Computed values

rhombohedral bismuth iodide by SCAN+rVV10 => theoretical energy gap 2.5 eV [experimental value: band gap 1.7 eV (direct)]
monoclinic C3Hf3N3Sc2Y [Cm, no. 8] by PBEsol => theoretical energy gap 0.0 eV